Computed values

r2SCAN predicts that Y4Ru2Zn2BC in Pmma (2 + 2 superlattice) has an average distance from B to its 2 nearest neighbors of 1.945 Å.